Relaxed structures from a DFT study of these cases:
- (cyclopentadienyl)tris(dimethylamido)zirconium adsorbed on bare TiN(100)
- the reaction ZrCp(NMe2)3 → Zr(C5H5)(NMe2)2* + NMe2* (ZrCp(NMe2)3 = (cyclopentadienyl)tris(dimethylamido)zirconium) on bare TiN(100)
- the reaction ZrCp(NMe2)3 → Zr(NMe2)3* + C5H5* (ZrCp(NMe2)3 = (cyclopentadienyl)tris(dimethylamido)zirconium) on bare TiN(100)
- the reaction ZrCp(NMe2)3 → C11H22N3Zr* + H* (by C-H scission, with the H going to the surface's N; ZrCp(NMe2)3 = (cyclopentadienyl)tris(dimethylamido)zirconium) on bare TiN(100)

They can include metastable forms and reference structures, such as a clean host or a free molecule. Learned potentials proposed many of the starting structures, and made any amorphous part.

A slab (C11H23N55Ti52Zr), relaxed in r2SCAN+rVV10 with the first 52 atoms held:
142
Lattice="10.77 0 0 0 10.77 0 0 0 27.5" pbc="T T F"
N 0 0 6
Ti 2.071 0.414 6
N 4.142 0.828 6
Ti 6.214 1.243 6
N 8.285 1.657 6
Ti 10.356 2.071 6
N 1.657 2.485 6
Ti 3.728 2.9 6
N 5.799 3.314 6
Ti 7.87 3.728 6
N 9.942 4.142 6
Ti 1.243 4.557 6
N 3.314 4.971 6
Ti 5.385 5.385 6
N 7.456 5.799 6
Ti 9.527 6.214 6
N 0.828 6.628 6
Ti 2.9 7.042 6
N 4.971 7.456 6
Ti 7.042 7.87 6
N 9.113 8.285 6
Ti 0.414 8.699 6
N 2.485 9.113 6
Ti 4.557 9.527 6
N 6.628 9.942 6
Ti 8.699 10.356 6
Ti 0 0 8.112
N 2.071 0.414 8.112
Ti 4.142 0.828 8.112
N 6.214 1.243 8.112
Ti 8.285 1.657 8.112
N 10.356 2.071 8.112
Ti 1.657 2.485 8.112
N 3.728 2.9 8.112
Ti 5.799 3.314 8.112
N 7.87 3.728 8.112
Ti 9.942 4.142 8.112
N 1.243 4.557 8.112
Ti 3.314 4.971 8.112
N 5.385 5.385 8.112
Ti 7.456 5.799 8.112
N 9.527 6.214 8.112
Ti 0.828 6.628 8.112
N 2.9 7.042 8.112
Ti 4.971 7.456 8.112
N 7.042 7.87 8.112
Ti 9.113 8.285 8.112
N 0.414 8.699 8.112
Ti 2.485 9.113 8.112
N 4.557 9.527 8.112
Ti 6.628 9.942 8.112
N 8.699 10.356 8.112
Ti 2.069 0.415 10.219
N 4.147 0.831 10.234
Ti 6.231 1.268 10.248
N 8.284 1.658 10.249
Ti 10.332 2.084 10.221
N 1.656 2.495 10.239
Ti 3.751 2.904 10.225
Ti 1.239 4.596 10.228
N 3.316 4.973 10.231
Ti 5.39 5.366 10.228
Ti 9.55 6.205 10.216
Ti 2.873 7.038 10.216
N 4.967 7.455 10.238
Ti 7.049 7.865 10.218
N 9.114 8.288 10.235
Ti 0.423 8.661 10.218
N 2.489 9.115 10.234
Ti 4.56 9.536 10.223
N 6.629 9.946 10.233
Ti 8.697 10.382 10.224
N 0.003 10.767 10.23
N 5.797 3.314 10.251
N 9.933 4.141 10.269
N 7.463 5.79 10.273
N 0.829 6.629 10.262
Ti 7.853 3.705 10.396
Ti 0.026 0.002 12.212
Ti 4.129 0.817 12.225
Ti 1.665 2.473 12.214
Ti 3.299 4.99 12.223
Ti 4.972 7.471 12.218
Ti 9.117 8.289 12.216
Ti 2.498 9.119 12.225
Ti 6.621 9.923 12.223
N 10.382 2.07 12.337
N 3.696 2.9 12.342
Ti 9.999 4.171 12.276
N 5.372 5.406 12.344
Ti 7.442 5.858 12.274
N 9.525 6.232 12.343
N 2.92 7.055 12.35
N 0.419 8.715 12.339
N 8.718 10.322 12.341
N 2.074 0.419 12.396
N 6.206 1.22 12.38
Ti 8.321 1.597 12.377
Ti 5.746 3.317 12.384
N 1.242 4.566 12.4
N 7.044 7.873 12.407
N 4.557 9.528 12.394
N 7.868 3.721 12.495
Ti 0.829 6.675 12.565
N 0.854 6.863 14.542
N 8.504 1.404 14.625
N 5.531 3.349 14.615
H 10.252 0.214 14.743
H 6.711 0.283 14.747
H 5.219 1.256 14.718
Zr 7.74 3.479 14.664
H 3.757 4.472 14.656
H 10.542 1.967 14.774
H 5.236 5.441 14.816
H 10.45 8.592 14.753
H 1.808 5.042 14.898
H 3.776 2.24 14.976
H 9.738 5.935 15.021
H 8.19 10.123 14.995
C 9.865 1.185 15.111
C 4.77 4.498 15.091
C 7.703 0.318 15.194
C 4.857 2.175 15.173
C 0.444 8.024 15.29
C 1.689 6.024 15.361
H 2.696 6.457 15.516
H 1.282 8.722 15.486
C 9.12 5.326 15.672
H 7.178 6.416 15.758
C 7.778 5.57 16.064
H 9.895 1.126 16.208
H 10.524 3.703 16.234
H 4.625 4.469 16.18
H 7.59 0.413 16.285
H 4.989 2.102 16.263
C 9.544 4.144 16.324
H 0.03 7.743 16.272
H 1.25 5.871 16.361
C 7.382 4.535 16.951
C 8.474 3.652 17.109
H 6.423 4.442 17.436
H 8.489 2.763 17.724

A slab (C11H23N55Ti52Zr), relaxed in r2SCAN+rVV10 with the first 52 atoms held:
142
Lattice="10.77 0 0 0 10.77 0 0 0 27.5" pbc="T T F"
N 0 0 6
Ti 2.071 0.414 6
N 4.142 0.828 6
Ti 6.213 1.243 6
N 8.285 1.657 6
Ti 10.356 2.071 6
N 1.657 2.485 6
Ti 3.728 2.9 6
N 5.799 3.314 6
Ti 7.87 3.728 6
N 9.941 4.142 6
Ti 1.243 4.557 6
N 3.314 4.971 6
Ti 5.385 5.385 6
N 7.456 5.799 6
Ti 9.527 6.213 6
N 0.828 6.628 6
Ti 2.9 7.042 6
N 4.971 7.456 6
Ti 7.042 7.87 6
N 9.113 8.285 6
Ti 0.414 8.699 6
N 2.485 9.113 6
Ti 4.557 9.527 6
N 6.628 9.941 6
Ti 8.699 10.356 6
Ti 0 0 8.112
N 2.071 0.414 8.112
Ti 4.142 0.828 8.112
N 6.213 1.243 8.112
Ti 8.285 1.657 8.112
N 10.356 2.071 8.112
Ti 1.657 2.485 8.112
N 3.728 2.9 8.112
Ti 5.799 3.314 8.112
N 7.87 3.728 8.112
Ti 9.941 4.142 8.112
N 1.243 4.557 8.112
Ti 3.314 4.971 8.112
N 5.385 5.385 8.112
Ti 7.456 5.799 8.112
N 9.527 6.213 8.112
Ti 0.828 6.628 8.112
N 2.9 7.042 8.112
Ti 4.971 7.456 8.112
N 7.042 7.87 8.112
Ti 9.113 8.285 8.112
N 0.414 8.699 8.112
Ti 2.485 9.113 8.112
N 4.557 9.527 8.112
Ti 6.628 9.941 8.112
N 8.699 10.356 8.112
Ti 2.065 0.398 10.204
N 4.143 0.826 10.243
Ti 6.217 1.269 10.232
Ti 10.35 2.059 10.224
N 1.662 2.479 10.243
Ti 3.753 2.895 10.242
Ti 1.247 4.548 10.213
N 3.32 4.971 10.239
N 7.455 5.802 10.244
Ti 9.509 6.203 10.226
N 0.83 6.625 10.233
Ti 2.907 7.054 10.229
N 4.971 7.452 10.239
Ti 7.038 7.848 10.221
N 9.116 8.286 10.226
Ti 0.432 8.71 10.213
N 2.487 9.111 10.248
Ti 4.539 9.528 10.229
N 6.627 9.943 10.242
Ti 8.714 10.361 10.223
N 0.003 10.767 10.249
N 8.284 1.665 10.271
N 5.799 3.313 10.257
N 9.938 4.136 10.259
Ti 5.408 5.366 10.252
Ti 7.853 3.743 10.387
Ti 4.124 0.798 12.247
Ti 1.669 2.456 12.246
Ti 3.296 4.972 12.228
Ti 0.838 6.633 12.215
Ti 4.948 7.472 12.231
Ti 9.129 8.304 12.211
Ti 6.624 9.938 12.224
N 2.074 0.411 12.271
Ti 8.319 1.591 12.282
Ti 10.031 4.136 12.261
N 9.552 6.225 12.347
N 7.039 7.908 12.344
N 0.405 8.662 12.297
Ti 2.472 9.126 12.333
Ti 0.035 10.764 12.316
N 6.214 1.224 12.378
N 10.374 2.066 12.37
N 3.704 2.884 12.373
Ti 5.73 3.276 12.373
N 1.251 4.553 12.398
N 5.372 5.395 12.377
Ti 7.472 5.89 12.362
N 2.899 7.036 12.395
N 4.563 9.523 12.383
N 8.706 10.351 12.404
N 7.871 3.747 12.473
Zr 7.772 3.907 14.6
N 7.524 6.087 14.604
N 5.709 3.278 14.685
H 5.429 6.324 14.706
H 4.305 4.834 14.781
H 9.617 6.34 14.846
H 8.673 7.852 14.821
H 10.552 9.387 14.763
C 2.02 9.48 14.805
C 0.68 9.987 14.814
H 5.435 1.172 14.937
H 2.291 8.43 14.867
H 3.633 3.226 15.027
H 6.362 7.808 14.967
C 0.728 0.585 15.109
C 2.869 10.563 15.145
H 10.641 1.238 15.203
H 7.066 1.701 15.177
H 0.416 3.664 15.219
C 4.496 3.862 15.237
C 6.333 6.725 15.161
C 8.678 6.796 15.157
C 2.084 0.941 15.31
C 6.007 2.011 15.349
H 3.938 10.482 15.298
H 2.434 1.92 15.601
N 9.255 3.706 16.009
C 10.685 3.742 16.188
H 4.567 4.007 16.326
H 6.261 6.592 16.252
H 8.643 6.824 16.256
H 5.839 2.062 16.433
H 0.231 4.687 16.659
H 0.277 2.92 16.822
H 7.445 3.889 17.092
C 8.536 3.777 17.265
H 8.652 2.875 17.882
H 8.836 4.646 17.869

A slab (C11H23N55Ti52Zr), relaxed in r2SCAN+rVV10 with the first 52 atoms held:
142
Lattice="10.77 0 0 0 10.77 0 0 0 27.5" pbc="T T F"
N 0 0 6
Ti 2.071 0.414 6
N 4.142 0.828 6
Ti 6.214 1.243 6
N 8.285 1.657 6
Ti 10.356 2.071 6
N 1.657 2.485 6
Ti 3.728 2.9 6
N 5.799 3.314 6
Ti 7.87 3.728 6
N 9.942 4.142 6
Ti 1.243 4.557 6
N 3.314 4.971 6
Ti 5.385 5.385 6
N 7.456 5.799 6
Ti 9.527 6.214 6
N 0.828 6.628 6
Ti 2.9 7.042 6
N 4.971 7.456 6
Ti 7.042 7.87 6
N 9.113 8.285 6
Ti 0.414 8.699 6
N 2.485 9.113 6
Ti 4.557 9.527 6
N 6.628 9.942 6
Ti 8.699 10.356 6
Ti 0 0 8.112
N 2.071 0.414 8.112
Ti 4.142 0.828 8.112
N 6.214 1.243 8.112
Ti 8.285 1.657 8.112
N 10.356 2.071 8.112
Ti 1.657 2.485 8.112
N 3.728 2.9 8.112
Ti 5.799 3.314 8.112
N 7.87 3.728 8.112
Ti 9.942 4.142 8.112
N 1.243 4.557 8.112
Ti 3.314 4.971 8.112
N 5.385 5.385 8.112
Ti 7.456 5.799 8.112
N 9.527 6.214 8.112
Ti 0.828 6.628 8.112
N 2.9 7.042 8.112
Ti 4.971 7.456 8.112
N 7.042 7.87 8.112
Ti 9.113 8.285 8.112
N 0.414 8.699 8.112
Ti 2.485 9.113 8.112
N 4.557 9.527 8.112
Ti 6.628 9.942 8.112
N 8.699 10.356 8.112
Ti 2.07 0.412 10.212
N 4.144 0.822 10.225
Ti 6.223 1.221 10.219
N 8.285 1.657 10.234
Ti 10.35 2.06 10.216
N 1.653 2.483 10.232
Ti 3.727 2.904 10.223
N 5.799 3.309 10.23
Ti 7.858 3.76 10.24
N 9.936 4.145 10.237
Ti 1.241 4.558 10.226
N 3.317 4.971 10.23
Ti 5.404 5.396 10.211
Ti 9.495 6.233 10.227
N 0.821 6.627 10.223
Ti 2.909 7.037 10.232
N 4.981 7.458 10.243
Ti 0.387 8.694 10.21
N 2.487 9.11 10.229
Ti 4.591 9.519 10.224
Ti 8.684 10.328 10.248
N 10.764 10.766 10.229
N 7.453 5.81 10.284
Ti 7.063 7.874 10.315
N 9.112 8.285 10.258
N 6.635 9.935 10.261
Ti 0.01 0.011 12.222
Ti 4.118 0.804 12.218
Ti 8.305 1.66 12.223
Ti 1.652 2.469 12.227
Ti 5.805 3.209 12.2
Ti 9.957 4.119 12.223
Ti 3.207 4.951 12.214
Ti 0.823 6.625 12.219
Ti 4.938 7.544 12.244
Ti 2.467 9.113 12.205
N 0.442 8.703 12.31
N 4.536 9.531 12.343
N 2.068 0.409 12.39
N 6.206 1.25 12.351
N 10.357 2.069 12.391
N 3.724 2.898 12.388
N 7.865 3.721 12.378
N 1.229 4.544 12.403
N 5.351 5.359 12.426
Ti 7.561 5.851 12.417
N 9.538 6.204 12.353
N 2.901 7.039 12.397
Ti 9.161 8.308 12.38
Ti 6.638 9.978 12.394
N 8.722 10.375 12.397
N 7.038 7.894 12.515
H 5.461 5.289 13.444
H 5.119 6.69 14.42
H 0.66 7.14 14.458
H 0.434 9.516 14.536
H 4.571 0.335 14.583
N 7.204 6.009 14.63
H 6.599 1.506 14.731
H 9.986 6.101 14.706
N 9.578 8.167 14.667
N 6.479 10.166 14.685
H 8.165 0.683 14.79
H 6.969 3.911 14.893
H 4.524 9.359 14.883
C 10.449 7.044 14.976
H 9.659 10.265 14.974
C 7.128 0.632 15.135
H 8.604 4.507 15.144
C 5.96 6.572 15.126
C 10.276 9.375 15.112
C 5.081 10.269 15.102
C 7.549 4.757 15.297
Zr 7.446 8.213 15.341
H 5.565 6.066 16.009
H 10.721 7.014 16.039
H 7.13 0.733 16.228
H 10.571 9.322 16.168
H 4.981 10.498 16.169
H 7.356 4.786 16.375
H 8.796 10.275 17.425
C 8.223 9.364 17.507
H 9.784 7.785 17.563
C 8.742 8.056 17.578
C 6.816 9.273 17.608
H 6.134 10.106 17.636
C 7.663 7.16 17.681
C 6.465 7.916 17.706
H 7.743 6.088 17.762
H 5.465 7.525 17.8

A slab (C11H23N55Ti52Zr), relaxed in r2SCAN+rVV10 with the first 52 atoms held:
142
Lattice="10.77 0 0 0 10.77 0 0 0 27.5" pbc="T T F"
N 0 0 6
Ti 2.071 0.414 6
N 4.142 0.828 6
Ti 6.213 1.243 6
N 8.285 1.657 6
Ti 10.356 2.071 6
N 1.657 2.485 6
Ti 3.728 2.9 6
N 5.799 3.314 6
Ti 7.87 3.728 6
N 9.941 4.142 6
Ti 1.243 4.557 6
N 3.314 4.971 6
Ti 5.385 5.385 6
N 7.456 5.799 6
Ti 9.527 6.213 6
N 0.828 6.628 6
Ti 2.9 7.042 6
N 4.971 7.456 6
Ti 7.042 7.87 6
N 9.113 8.285 6
Ti 0.414 8.699 6
N 2.485 9.113 6
Ti 4.557 9.527 6
N 6.628 9.941 6
Ti 8.699 10.356 6
Ti 0 0 8.112
N 2.071 0.414 8.112
Ti 4.142 0.828 8.112
N 6.213 1.243 8.112
Ti 8.285 1.657 8.112
N 10.356 2.071 8.112
Ti 1.657 2.485 8.112
N 3.728 2.9 8.112
Ti 5.799 3.314 8.112
N 7.87 3.728 8.112
Ti 9.941 4.142 8.112
N 1.243 4.557 8.112
Ti 3.314 4.971 8.112
N 5.385 5.385 8.112
Ti 7.456 5.799 8.112
N 9.527 6.213 8.112
Ti 0.828 6.628 8.112
N 2.9 7.042 8.112
Ti 4.971 7.456 8.112
N 7.042 7.87 8.112
Ti 9.113 8.285 8.112
N 0.414 8.699 8.112
Ti 2.485 9.113 8.112
N 4.557 9.527 8.112
Ti 6.628 9.941 8.112
N 8.699 10.356 8.112
N 10.768 0.008 10.23
Ti 2.064 0.419 10.224
N 4.147 0.834 10.237
Ti 10.322 2.094 10.245
N 1.655 2.487 10.237
Ti 3.759 2.906 10.23
Ti 1.215 4.549 10.229
N 3.312 4.97 10.23
Ti 5.405 5.36 10.216
Ti 9.525 6.175 10.214
N 0.827 6.625 10.228
Ti 2.902 7.045 10.218
N 4.972 7.455 10.232
Ti 7.041 7.866 10.224
N 9.112 8.283 10.23
Ti 0.415 8.698 10.22
N 2.486 9.117 10.235
Ti 4.556 9.539 10.221
N 6.626 9.948 10.23
Ti 8.692 10.387 10.219
Ti 6.232 1.275 10.251
N 8.283 1.659 10.263
N 5.809 3.315 10.27
N 9.932 4.136 10.268
N 7.461 5.784 10.265
Ti 7.875 3.7 10.409
Ti 4.132 0.826 12.225
Ti 1.661 2.489 12.219
Ti 3.308 4.986 12.212
Ti 0.833 6.644 12.217
Ti 4.961 7.465 12.218
Ti 9.118 8.284 12.205
Ti 2.489 9.114 12.23
Ti 6.615 9.915 12.223
Ti 0.023 10.755 12.223
N 5.375 5.406 12.313
Ti 7.447 5.841 12.267
N 9.528 6.233 12.31
N 8.707 10.317 12.298
N 2.074 0.419 12.395
N 6.195 1.222 12.376
Ti 8.294 1.601 12.395
N 10.38 2.06 12.375
N 3.709 2.911 12.358
Ti 5.78 3.334 12.413
Ti 9.952 4.165 12.411
N 1.256 4.574 12.354
N 2.901 7.048 12.388
N 7.043 7.866 12.41
N 0.414 8.698 12.393
N 4.551 9.528 12.391
N 7.871 3.723 12.651
H 7.614 9.973 14.51
H 9.856 10.428 14.505
N 8.383 1.165 14.612
H 4.119 5.008 14.61
H 0.066 6.353 14.613
H 4.973 1.538 14.712
H 0.625 2.826 14.701
N 5.665 3.543 14.655
N 9.977 4.404 14.654
H 6.387 0.463 14.798
H 10.494 1.295 14.803
H 5.751 5.655 14.816
H 9.081 6.319 14.814
H 3.723 2.757 14.894
H 1.303 4.435 14.894
C 7.403 0.159 15.025
C 9.676 0.618 15.024
Zr 7.956 3.297 14.983
C 5.101 4.819 15.085
C 10.003 5.799 15.085
C 4.756 2.507 15.163
C 0.447 3.801 15.159
H 9.691 0.38 16.095
H 7.478 10.709 16.097
H 0.458 3.663 16.247
H 4.916 4.856 16.164
H 10.156 5.903 16.165
H 4.797 2.383 16.252
H 7.493 5.664 17.227
C 6.75 3.563 17.344
C 8.975 4 17.345
C 7.701 4.604 17.257
C 7.424 2.337 17.41
C 8.815 2.611 17.411
H 5.685 3.688 17.391
H 9.914 4.518 17.392
H 6.956 1.37 17.502
H 9.614 1.892 17.503
